tetragonal La2NiPt3Sb4 (P-4m2); r2SCAN; Drude plasma energy ħΩ_p 3.56 eV; rms Fermi velocity ⟨v_F²⟩^(1/2) 5.74 ×10⁵ m/s; ρλ 24.0 ×10⁻¹⁶ Ω m²; minimum plasma energy ħω_p 2.52 eV; max. plasma freq. 3.98 eV; product of bulk resistivity and mean free path (ρ0λ) along the optimal axis 19.2 ×10⁻¹⁶ Ω m²
D0a NbPt3; r2SCAN; Drude plasma energy ħΩ_p 3.74 eV; rms Fermi velocity ⟨v_F²⟩^(1/2) 3.82 ×10⁵ m/s; ρλ 15.2 ×10⁻¹⁶ Ω m²; minimum plasma energy ħω_p 2.77 eV; max. plasma freq. 4.17 eV; product of bulk resistivity and mean free path (ρ0λ) along the optimal axis 12.0 ×10⁻¹⁶ Ω m²
In3Ga3Sn8 (Immm); r2SCAN; Drude plasma energy ħΩ_p 5.83 eV; rms Fermi velocity ⟨v_F²⟩^(1/2) 8.60 ×10⁵ m/s; ρλ 13.3 ×10⁻¹⁶ Ω m²; minimum plasma energy ħω_p 5.71 eV; max. plasma freq. 6.00 eV; product of bulk resistivity and mean free path (ρ0λ) along the optimal axis 12.5 ×10⁻¹⁶ Ω m²
tetragonal SrLa2Pd2 (P4/mbm); r2SCAN; Drude plasma energy ħΩ_p 2.80 eV; rms Fermi velocity ⟨v_F²⟩^(1/2) 3.33 ×10⁵ m/s; ρλ 22.5 ×10⁻¹⁶ Ω m²; minimum plasma energy ħω_p 2.68 eV; max. plasma freq. 2.86 eV; product of bulk resistivity and mean free path (ρ0λ) along the optimal axis 21.6 ×10⁻¹⁶ Ω m²
tetragonal Sr2Rh4Ga3Sn (P-4m2); r2SCAN; Drude plasma energy ħΩ_p 3.82 eV; rms Fermi velocity ⟨v_F²⟩^(1/2) 4.71 ×10⁵ m/s; ρλ 17.0 ×10⁻¹⁶ Ω m²; minimum plasma energy ħω_p 2.72 eV; max. plasma freq. 4.26 eV; product of bulk resistivity and mean free path (ρ0λ) along the optimal axis 13.8 ×10⁻¹⁶ Ω m²
cubic LiIrIn2 (Fm-3m); r2SCAN; Drude plasma energy ħΩ_p 7.10 eV; rms Fermi velocity ⟨v_F²⟩^(1/2) 9.68 ×10⁵ m/s; ρλ 9.72 ×10⁻¹⁶ Ω m²
MnRhAs2 (Pmn21); r2SCAN; Drude plasma energy ħΩ_p 3.35 eV; rms Fermi velocity ⟨v_F²⟩^(1/2) 4.26 ×10⁵ m/s; ρλ 19.8 ×10⁻¹⁶ Ω m²; minimum plasma energy ħω_p 3.12 eV; max. plasma freq. 3.62 eV; product of bulk resistivity and mean free path (ρ0λ) along the optimal axis 16.4 ×10⁻¹⁶ Ω m²
BaSr3Pd (Cmc21); r²SCAN+rVV10; Drude plasma energy ħΩ_p 1.64 eV; rms Fermi velocity ⟨v_F²⟩^(1/2) 2.66 ×10⁵ m/s; ρλ 53.4 ×10⁻¹⁶ Ω m²; minimum plasma energy ħω_p 1.40 eV; max. plasma freq. 1.88 eV; product of bulk resistivity and mean free path (ρ0λ) along the optimal axis 39.5 ×10⁻¹⁶ Ω m²
monoclinic Ti6Mo2Zn (C2/m); r2SCAN; Drude plasma energy ħΩ_p 2.28 eV; rms Fermi velocity ⟨v_F²⟩^(1/2) 1.99 ×10⁵ m/s; ρλ 20.4 ×10⁻¹⁶ Ω m²; minimum plasma energy ħω_p 2.00 eV; max. plasma freq. 2.52 eV; product of bulk resistivity and mean free path (ρ0λ) along the optimal axis 17.2 ×10⁻¹⁶ Ω m²
tetragonal MgPtIn4 (I4/mcm); r2SCAN; Drude plasma energy ħΩ_p 4.83 eV; rms Fermi velocity ⟨v_F²⟩^(1/2) 7.25 ×10⁵ m/s; ρλ 16.7 ×10⁻¹⁶ Ω m²; minimum plasma energy ħω_p 3.99 eV; max. plasma freq. 6.18 eV; product of bulk resistivity and mean free path (ρ0λ) along the optimal axis 11.4 ×10⁻¹⁶ Ω m²
hexagonal Y3Mn2C6 (P63/m); r2SCAN; Drude plasma energy ħΩ_p 2.34 eV; rms Fermi velocity ⟨v_F²⟩^(1/2) 3.73 ×10⁵ m/s; ρλ 35.5 ×10⁻¹⁶ Ω m²; minimum plasma energy ħω_p 2.23 eV; max. plasma freq. 2.39 eV; product of bulk resistivity and mean free path (ρ0λ) along the optimal axis 34.9 ×10⁻¹⁶ Ω m²
rhombohedral Ba2Mg17 (R-3m); r2SCAN; Drude plasma energy ħΩ_p 3.28 eV; rms Fermi velocity ⟨v_F²⟩^(1/2) 4.45 ×10⁵ m/s; ρλ 22.0 ×10⁻¹⁶ Ω m²; minimum plasma energy ħω_p 3.15 eV; max. plasma freq. 3.53 eV; product of bulk resistivity and mean free path (ρ0λ) along the optimal axis 19.5 ×10⁻¹⁶ Ω m²
monoclinic Y3PtSn3 (C2/m); r2SCAN; Drude plasma energy ħΩ_p 2.44 eV; rms Fermi velocity ⟨v_F²⟩^(1/2) 3.28 ×10⁵ m/s; ρλ 29.6 ×10⁻¹⁶ Ω m²; minimum plasma energy ħω_p 1.95 eV; max. plasma freq. 2.70 eV; product of bulk resistivity and mean free path (ρ0λ) along the optimal axis 23.3 ×10⁻¹⁶ Ω m²
TiNb5Rh6 (Immm); r2SCAN; Drude plasma energy ħΩ_p 3.07 eV; rms Fermi velocity ⟨v_F²⟩^(1/2) 2.97 ×10⁵ m/s; ρλ 17.7 ×10⁻¹⁶ Ω m²; minimum plasma energy ħω_p 2.45 eV; max. plasma freq. 3.86 eV; product of bulk resistivity and mean free path (ρ0λ) along the optimal axis 11.1 ×10⁻¹⁶ Ω m²
orthorhombic CaNi4Ir (Cmmm); r2SCAN; Drude plasma energy ħΩ_p 3.82 eV; rms Fermi velocity ⟨v_F²⟩^(1/2) 2.88 ×10⁵ m/s; ρλ 10.8 ×10⁻¹⁶ Ω m²; minimum plasma energy ħω_p 3.27 eV; max. plasma freq. 4.30 eV; product of bulk resistivity and mean free path (ρ0λ) along the optimal axis 9.62 ×10⁻¹⁶ Ω m²
tetragonal ordered LaRh2Sb0.5As1.5 (P-4m2); r2SCAN; Drude plasma energy ħΩ_p 3.49 eV; rms Fermi velocity ⟨v_F²⟩^(1/2) 4.13 ×10⁵ m/s; ρλ 17.7 ×10⁻¹⁶ Ω m²; minimum plasma energy ħω_p 2.71 eV; max. plasma freq. 3.82 eV; product of bulk resistivity and mean free path (ρ0λ) along the optimal axis 14.8 ×10⁻¹⁶ Ω m²